Relaxed structures from a DFT study of the reaction O-H* + CrCp2 → O-Cr(C5H5)* + CpH (first ligand exchange) on α-cristobalite SiO2(101) with 4.9 single silanols per nm²

They can include metastable forms and reference structures, such as a clean host or a free molecule. Learned potentials proposed many of the starting structures, and made any amorphous part.

A slab (C5CrH20O64Si32, net moment 4 μB), relaxed in r2SCAN+rVV10 with the first 40 atoms held:
122
Lattice="12.8567 0 0 -2.0524 12.6918 0 0 0 25" pbc="T T F"
H 7.08 2.814 6
H 3.353 5.987 6
H -0.375 9.16 6
H 8.755 12.333 6
H 1.73 0.184 6.474
H 10.859 3.357 6.474
H 7.132 6.53 6.474
H 3.405 9.703 6.474
O 5.86 1.102 7.332
O 2.133 4.275 7.332
O 11.262 7.448 7.332
O 7.535 10.621 7.332
Si 6.589 2.542 7.355
Si 2.862 5.715 7.355
Si -0.866 8.888 7.355
Si 8.264 12.061 7.355
Si 2.254 0.295 7.843
O 9.267 0.518 7.774
Si 11.383 3.467 7.843
O 5.539 3.691 7.774
Si 7.656 6.64 7.843
O 1.812 6.864 7.774
Si 3.929 9.813 7.843
O 10.941 10.037 7.774
O 0 2.816 7.898
O 9.129 5.989 7.898
O 5.402 9.162 7.898
O 1.675 12.335 7.898
Si 5.232 0.017 8.345
O 2.383 1.84 8.29
Si 1.505 3.19 8.345
O 11.512 5.013 8.29
Si 10.634 6.363 8.345
O 7.785 8.186 8.29
Si 6.907 9.536 8.345
O 4.058 11.358 8.29
O 7.806 2.577 8.414
O 4.078 5.75 8.414
O 0.351 8.923 8.414
O 9.481 12.096 8.414
Si 9.103 1.72 8.854
O 10.406 2.674 8.863
Si 5.375 4.889 8.862
O 6.679 5.846 8.862
Si 1.651 8.065 8.85
O 2.952 9.022 8.865
Si 10.783 11.24 8.855
O -0.773 12.194 8.863
O 5.261 0.673 9.809
O 1.524 3.843 9.816
O 10.64 6.998 9.828
O 6.92 10.173 9.826
O 8.903 1.152 10.356
O 5.173 4.329 10.363
O 1.452 7.505 10.354
O 10.621 10.68 10.367
Si 4.533 0.491 11.229
O -0.005 2.226 11.205
O 1.683 11.758 11.212
Si 0.836 3.618 11.253
O 9.125 5.38 11.253
Si 9.946 6.778 11.263
O 5.441 8.528 11.252
Si 6.229 9.944 11.26
O 3.533 1.71 11.498
O -0.165 4.855 11.556
O 8.959 8.019 11.579
O 5.211 11.162 11.568
Si 9.338 1.384 11.901
Si 5.582 4.524 11.923
Si 1.892 7.738 11.893
Si 11.028 10.94 11.915
O 10.811 0.797 12.182
O 7.068 3.945 12.183
O 3.359 7.151 12.184
O 2.004 9.32 12.233
O 9.436 2.952 12.267
O 5.704 6.099 12.291
O -0.352 10.372 12.264
Si 1.212 10.71 12.344
O -1.731 12.511 12.261
O 5.694 0.471 12.357
Si 12.357 1.208 12.369
O 1.96 3.606 12.403
Si 8.612 4.335 12.393
O 11.097 6.786 12.402
Si 4.915 7.496 12.399
O 7.381 9.977 12.397
Si -0.419 5.939 12.731
Si 8.713 9.123 12.74
Si 4.951 12.29 12.703
O 8.282 0.578 12.835
Si 3.268 2.695 12.79
O 0.819 6.981 12.836
O 9.966 10.145 12.842
O 4.531 3.736 12.855
O -0.247 1.924 13.812
O 1.609 11.4 13.808
O 8.867 5.022 13.852
O 5.157 8.204 13.851
H 2.571 11.391 14.003
H 0.68 1.91 14.107
O 2.963 1.85 14.084
O -0.738 5.179 14.135
O 4.521 11.534 14.094
H -0.4 4.281 14.235
H 9.774 4.967 14.182
H 6.06 8.152 14.193
O 8.381 8.382 14.151
H 8.738 7.498 14.289
H 4.922 10.675 14.278
Cr 2.696 0.156 15.012
H 10.58 12.211 15.527
H -0.492 10.266 16.028
C -1.351 12.318 16.07
C -0.408 11.299 16.333
C 1.227 0.832 16.599
H 0.756 1.803 16.553
C 0.664 11.858 17.092
C 2.457 0.539 17.261
H 1.527 11.321 17.458
H 3.083 1.253 17.775

A slab (C5CrH20O64Si32, net moment 4 μB), relaxed in r2SCAN+rVV10 with the first 40 atoms held:
122
Lattice="12.8567 0 0 -2.0524 12.6918 0 0 0 25" pbc="T T F"
H 7.08 2.814 6
H 3.353 5.987 6
H -0.375 9.16 6
H 8.755 12.333 6
H 1.73 0.184 6.474
H 10.859 3.357 6.474
H 7.132 6.53 6.474
H 3.405 9.703 6.474
O 5.86 1.102 7.332
O 2.133 4.275 7.332
O 11.262 7.448 7.332
O 7.535 10.621 7.332
Si 6.589 2.542 7.355
Si 2.862 5.715 7.355
Si -0.866 8.888 7.355
Si 8.264 12.061 7.355
Si 2.254 0.294 7.843
O 9.266 0.518 7.774
Si 11.383 3.467 7.843
O 5.539 3.691 7.774
Si 7.656 6.64 7.843
O 1.812 6.864 7.774
Si 3.929 9.813 7.843
O 10.942 10.037 7.774
O 0 2.816 7.898
O 9.129 5.989 7.898
O 5.402 9.162 7.898
O 1.675 12.335 7.898
Si 5.232 0.017 8.345
O 2.383 1.84 8.29
Si 1.505 3.19 8.345
O 11.512 5.013 8.29
Si 10.634 6.363 8.345
O 7.785 8.186 8.29
Si 6.907 9.536 8.345
O 4.058 11.358 8.29
O 7.806 2.577 8.414
O 4.078 5.75 8.414
O 0.351 8.923 8.414
O 9.48 12.096 8.414
Si 9.106 1.72 8.85
O 10.407 2.676 8.865
Si 5.376 4.89 8.855
O 6.678 5.847 8.864
Si 1.652 8.068 8.86
O 2.957 9.018 8.861
Si 10.779 11.238 8.853
O -0.778 12.195 8.863
O 5.279 0.676 9.809
O 1.519 3.824 9.83
O 10.645 7.002 9.826
O 6.91 10.169 9.831
O 5.18 4.303 10.348
O 10.569 10.663 10.347
O 8.921 1.146 10.353
O 1.472 7.527 10.373
O 1.707 11.692 11.13
Si 4.536 0.412 11.211
O 9.146 5.374 11.244
O 0.01 2.212 11.256
Si 0.842 3.604 11.274
Si 9.957 6.778 11.261
O 5.455 8.523 11.279
Si 6.24 9.937 11.274
O 3.528 1.635 11.505
O -0.137 4.846 11.601
O 8.954 8.003 11.585
O 5.223 11.154 11.606
Si 9.38 1.383 11.887
Si 5.62 4.507 11.895
Si 1.907 7.779 11.919
Si 11.058 10.889 11.876
O -0.332 10.286 12.114
O 10.837 0.769 12.183
O 9.484 2.951 12.249
O 7.102 3.927 12.162
O 3.368 7.155 12.213
O -1.695 12.463 12.228
O 5.712 6.076 12.259
O 2.025 9.339 12.296
O 5.693 0.448 12.357
Si 12.391 1.146 12.388
O 1.992 3.578 12.414
Si 8.646 4.324 12.381
O 11.107 6.787 12.398
Si 4.93 7.477 12.413
O 7.4 9.983 12.404
Si 1.205 10.747 12.38
Si 3.311 2.685 12.722
Si -0.403 5.96 12.749
Si 8.731 9.12 12.739
Si 4.976 12.323 12.687
O 8.304 0.602 12.824
O 4.574 3.697 12.829
O 9.998 10.117 12.834
O 0.837 6.991 12.851
O 1.496 11.552 13.721
O 8.888 4.999 13.845
O -0.21 1.797 13.86
O 5.22 8.118 13.882
H 3.229 0.895 14.058
O 3.01 1.846 14.082
H 0.703 1.742 14.178
H 9.797 4.959 14.173
O -0.747 5.231 14.165
H 6.146 8.1 14.164
O 8.378 8.39 14.155
O 4.652 11.617 14.163
H 8.778 7.531 14.327
H -0.322 4.387 14.352
H 5.343 11.034 14.5
Cr 2.805 10.969 15.054
H 2.977 7.986 15.538
H 0.594 9.188 15.876
C 2.789 8.893 16.091
C 1.542 9.533 16.263
H 4.83 9.506 16.736
C 3.77 9.715 16.7
C 1.739 10.711 17.05
C 3.116 10.817 17.328
H 0.968 11.4 17.36
H 3.595 11.6 17.897

A slab (C5CrH20O64Si32, net moment 4 μB), relaxed in r2SCAN+rVV10 with the first 40 atoms held:
122
Lattice="12.8567 0 0 -2.0524 12.6918 0 0 0 25" pbc="T T F"
H 7.08 2.814 6
H 3.353 5.987 6
H -0.375 9.16 6
H 8.755 12.333 6
H 1.73 0.184 6.474
H 10.859 3.357 6.474
H 7.132 6.53 6.474
H 3.405 9.703 6.474
O 5.86 1.102 7.332
O 2.133 4.275 7.332
O 11.262 7.448 7.332
O 7.535 10.621 7.332
Si 6.589 2.542 7.355
Si 2.862 5.715 7.355
Si -0.866 8.888 7.355
Si 8.264 12.061 7.355
Si 2.254 0.294 7.843
O 9.266 0.518 7.774
Si 11.383 3.467 7.843
O 5.539 3.691 7.774
Si 7.656 6.64 7.843
O 1.812 6.864 7.774
Si 3.929 9.813 7.843
O 10.942 10.037 7.774
O 0 2.816 7.898
O 9.129 5.989 7.898
O 5.402 9.162 7.898
O 1.675 12.335 7.898
Si 5.232 0.017 8.345
O 2.383 1.84 8.29
Si 1.505 3.19 8.345
O 11.512 5.013 8.29
Si 10.634 6.363 8.345
O 7.785 8.186 8.29
Si 6.907 9.536 8.345
O 4.058 11.358 8.29
O 7.806 2.577 8.414
O 4.078 5.75 8.414
O 0.351 8.923 8.414
O 9.48 12.096 8.414
Si 9.105 1.718 8.851
O 10.407 2.674 8.864
Si 5.376 4.892 8.856
O 6.681 5.846 8.865
Si 1.648 8.066 8.851
O 2.954 9.016 8.865
Si 10.782 11.24 8.852
O -0.774 12.196 8.863
O 5.273 0.669 9.813
O 1.545 3.827 9.827
O 10.633 6.988 9.834
O 6.919 10.163 9.832
O 8.913 1.131 10.343
O 1.421 7.507 10.35
O 5.175 4.332 10.36
O 10.61 10.675 10.355
Si 4.614 0.38 11.248
O 0.067 2.164 11.216
O 1.81 11.635 11.199
Si 0.873 3.569 11.265
O 9.202 5.349 11.312
Si 9.995 6.763 11.298
O 5.505 8.481 11.278
Si 6.283 9.905 11.29
O 3.558 1.557 11.583
O -0.132 4.779 11.61
O 5.241 11.088 11.648
O 8.997 7.98 11.651
Si 9.395 1.338 11.874
Si 5.652 4.499 11.899
Si 1.937 7.675 11.874
Si -1.755 10.891 11.884
O 3.407 7.036 12.028
O 10.871 0.728 12.11
O 7.123 3.877 12.115
O -0.28 10.281 12.124
O 9.508 2.902 12.253
O 5.755 6.05 12.341
O 2.082 9.233 12.295
O -1.635 12.46 12.262
O 5.769 0.414 12.371
Si 12.41 1.127 12.355
O 2.025 3.54 12.403
Si 8.662 4.272 12.4
O 11.182 6.768 12.395
Si 4.932 7.436 12.381
O 7.452 9.936 12.402
Si 1.272 10.628 12.356
Si 3.348 2.671 12.74
O 8.357 0.547 12.827
O 4.615 3.672 12.834
Si -0.365 5.898 12.761
O 0.908 6.894 12.845
Si 8.796 9.118 12.796
O 10.058 10.127 12.841
Si 5.028 12.23 12.782
O -0.252 1.829 13.819
O 1.512 11.36 13.802
O 8.787 4.867 13.904
O 5.135 8.056 13.871
H 4.911 8.981 14.023
H 2.423 11.313 14.128
H 3.26 0.961 14.162
H 0.643 1.782 14.18
O 3.062 1.907 14.156
H 9.66 5.143 14.207
O -0.687 5.169 14.178
O 4.743 11.568 14.22
H -0.436 4.242 14.259
O 8.664 8.484 14.276
H 7.886 7.946 14.452
H 6.349 2.667 14.71
C 6.644 2.196 15.638
H 8.841 2.461 15.665
Cr 4.993 12.632 15.766
C 7.946 2.093 16.143
H 4.679 1.491 16.454
C 5.752 1.544 16.558
C 7.883 1.341 17.352
C 6.522 1.058 17.643
H 8.726 1.073 17.972
H 6.149 0.535 18.51
